With r²SCAN+rVV10, we obtain for MoO2 (R3m) a mass per unit volume of 6.35 g/cm^3 and a cohesive energy per atom of 5.97 eV atom⁻¹. Measurements on MoO2 (P21/c) find a density of 6.47 g/cm³ (given as specific gravity) and a cohesive energy of 6 eV per atom (heat of atomization of crystalline solid). With r²SCAN, we obtain for Cd2SeS (R3m, rhombohedral) a mass per unit volume of 5.15 g/cm^3, an E_compound − E_competing phases of 9 meV/atom and a cohesive energy per atom of 2.68 eV atom⁻¹. Calculations on rutile-type RuO2 with r²SCAN yield a mass per unit volume of 7.03 g/cm^3, an E_compound − E_competing phases of -208 meV/atom, a cohesive energy per atom of 5.19 eV atom⁻¹ and a total density of states (TDOS) at EF of 0.38 per eV per atom. Experimentally, it has a density of 6.97 g/cm³ (tetragonal, relative density) and a cohesive energy of 5.02 eV per atom (heats of formation). With r²SCAN+rVV10, we obtain for SnHfPb2O6 (R3, rhombohedral) a mass per unit volume of 8.16 g/cm^3, an E_compound − E_competing phases of 83 meV/atom and a cohesive energy per atom of 5.53 eV atom⁻¹. With r²SCAN, we obtain for AgUS3 (C2/m) a mass per unit volume of 5.91 g/cm^3, an E_compound − E_competing phases of 8 meV/atom and a cohesive energy per atom of 4.59 eV atom⁻¹. With r²SCAN, we obtain for Li2Y2MgHfZr3N8 (Cm) a mass per unit volume of 6.43 g/cm^3, an E_compound − E_competing phases of 33 meV/atom, a cohesive energy per atom of 6.09 eV atom⁻¹ and a total density of states (TDOS) at EF of 0.16 per eV per atom. Calculations on AlLaN2 (I-42d, tetragonal) with r²SCAN yield a mass per unit volume of 5.71 g/cm^3 and a cohesive energy per atom of 5.70 eV atom⁻¹. With r²SCAN+rVV10, we obtain for KMgH3 (Pm-3m) a mass per unit volume of 1.75 g/cm^3, an E_compound − E_competing phases of -19 meV/atom and a cohesive energy per atom of 2.33 eV atom⁻¹. With PBEsol, we obtain for Y2Cu3Zn8Al6 (R-3m) a mass per unit volume of 6.05 g/cm^3 and a total density of states (TDOS) at EF of 0.23 per eV per atom. Calculations on Ca5Sm2Rh (C2/m) with r²SCAN yield a mass per unit volume of 3.30 g/cm^3, an E_compound − E_competing phases of 32 meV/atom and a total density of states (TDOS) at EF of 0.91 per eV per atom. With r²SCAN, we obtain for Sc2Cu3TlS5 (Cmcm, orthorhombic) a mass per unit volume of 5.28 g/cm^3, an E_compound − E_competing phases of -21 meV/atom and a cohesive energy per atom of 4.53 eV atom⁻¹. With r²SCAN, we obtain for Be3CoV3B2 (P-62m, hexagonal) a mass per unit volume of 5.23 g/cm^3, an E_compound − E_competing phases of 154 meV/atom, a cohesive energy per atom of 5.13 eV atom⁻¹ and a total density of states (TDOS) at EF of 0.48 per eV per atom. Calculations on GeSi8C9 (I-4m2, tetragonal) with HSE06 yield a mass per unit volume of 3.58 g/cm^3 and an E_compound − E_competing phases of 46 meV/atom. With r²SCAN, we obtain for TaO (Pm-3m, cubic) a mass per unit volume of 13.17 g/cm^3, a cohesive energy per atom of 7.56 eV atom⁻¹ and a total density of states (TDOS) at EF of 0.266 per eV per atom. Calculations on NbGe2 (Pnma, orthorhombic) with r²SCAN yield a mass per unit volume of 7.75 g/cm^3, an E_compound − E_competing phases of 77 meV/atom, a cohesive energy per atom of 4.98 eV atom⁻¹ and a total density of states (TDOS) at EF of 0.51 per eV per atom. When NbGe2 (CrSi2 type, P6222) is measured, the density is 8.2 g/cm³ (x-ray density). Calculations on Tc9Ni (Amm2) with r²SCAN yield a mass per unit volume of 11.29 g/cm^3, an E_compound − E_competing phases of 29 meV/atom and a total density of states (TDOS) at EF of 1.04 per eV per atom. With r²SCAN, we obtain for Pd5CuZn3 (P-31m) a mass per unit volume of 10.53 g/cm^3, an E_compound − E_competing phases of 9 meV/atom, a cohesive energy per atom of 3.67 eV atom⁻¹ and a total density of states (TDOS) at EF of 0.21 per eV per atom. With r²SCAN, we obtain for BiZn2Y5 (I4/mcm, tetragonal) a mass per unit volume of 6.06 g/cm^3, an E_compound − E_competing phases of -11 meV/atom, a cohesive energy per atom of 3.74 eV atom⁻¹ and a total density of states (TDOS) at EF of 0.63 per eV per atom. With r²SCAN, we obtain for Zn2RbSb2 (P-3m1, trigonal) a mass per unit volume of 5.14 g/cm^3, an E_compound − E_competing phases of 52 meV/atom, a cohesive energy per atom of 2.05 eV atom⁻¹ and a total density of states (TDOS) at EF of 0.40 per eV per atom. Calculations on AlCu4Li2Si (P4/mmm, tetragonal) with r²SCAN yield a mass per unit volume of 5.60 g/cm^3, an E_compound − E_competing phases of 27 meV/atom, a cohesive energy per atom of 3.59 eV atom⁻¹ and a total density of states (TDOS) at EF of 0.24 per eV per atom. With r²SCAN+rVV10, we obtain for Ga2MgGeSb4 (I-4, tetragonal) a mass per unit volume of 5.05 g/cm^3, an E_compound − E_competing phases of 72 meV/atom and a cohesive energy per atom of 3.02 eV atom⁻¹. Calculations on GaRu2ReGe4 (P-4n2, tetragonal) with r²SCAN yield a mass per unit volume of 10.32 g/cm^3, an E_compound − E_competing phases of 15 meV/atom and a cohesive energy per atom of 5.01 eV atom⁻¹. Calculations on Bi3Te2S2 (C2/m, monoclinic) with r²SCAN+rVV10 yield a mass per unit volume of 6.99 g/cm^3, an E_compound − E_competing phases of 146 meV/atom, a cohesive energy per atom of 2.89 eV atom⁻¹ and a total density of states (TDOS) at EF of 0.44 per eV per atom. Calculations on TlYTe2 (R-3m) with r²SCAN+rVV10 yield a mass per unit volume of 6.68 g/cm^3, an E_compound − E_competing phases of -53 meV/atom and a cohesive energy per atom of 4.17 eV atom⁻¹. In experiments on it, the density is 6.49 g/cm³ (α-NaFeO2 type, X-ray density). With r²SCAN+rVV10, we obtain for Mo8BS16Br3 (R3, rhombohedral) a mass per unit volume of 4.52 g/cm^3, an E_compound − E_competing phases of 8 meV/atom and a cohesive energy per atom of 4.78 eV atom⁻¹. With r²SCAN+rVV10, we obtain for Cd2AuInTe4 (I-42m) a mass per unit volume of 6.45 g/cm^3, an E_compound − E_competing phases of 37 meV/atom and a cohesive energy per atom of 2.74 eV atom⁻¹. Calculations on MgP2 (P41212, tetragonal) with r²SCAN+rVV10 yield a mass per unit volume of 2.09 g/cm^3, an E_compound − E_competing phases of 76 meV/atom and a cohesive energy per atom of 3.44 eV atom⁻¹. With r²SCAN+rVV10, we obtain for GdCsS2 (P63/mmc, hexagonal) a mass per unit volume of 5.03 g/cm^3, an E_compound − E_competing phases of -165 meV/atom and a cohesive energy per atom of 4.95 eV atom⁻¹. Calculations on MgO (P63/mmc) with r²SCAN yield a mass per unit volume of 3.59 g/cm^3, an E_compound − E_competing phases of 41 meV/atom and a cohesive energy per atom of 5.21 eV atom⁻¹. In experiments on MgO (Fm-3m), the density is 3.58 g/cm³ (Irtran 5). In experiments on MgO (rocksalt (B1), Fm-3m), the cohesive energy is 5.165 eV per atom. With r²SCAN+rVV10, we obtain for Ba3AlSb3 (Cmce) a mass per unit volume of 4.96 g/cm^3, an E_compound − E_competing phases of -29 meV/atom and a cohesive energy per atom of 3.82 eV atom⁻¹. Experimentally, it has a density of 4.998 g/cm³ (orthorhombic, calculated from the unit cell, X-ray diffraction). With r²SCAN+rVV10, we obtain for PdGeS (P213, cubic) a mass per unit volume of 6.85 g/cm^3, an E_compound − E_competing phases of 23 meV/atom and a cohesive energy per atom of 4.35 eV atom⁻¹. With r²SCAN, we obtain for Nb6C5N (C2/m, monoclinic) a mass per unit volume of 7.81 g/cm^3, an E_compound − E_competing phases of 22 meV/atom, a cohesive energy per atom of 7.52 eV atom⁻¹ and a total density of states (TDOS) at EF of 0.36 per eV per atom.